- gaseous HfCl4(NHMe2)⁻, doublet, anion of: tetrachloro(dimethylamine)hafnium: ωB97X-D3(BJ) maximum Cl-Hf-N angle 155 degrees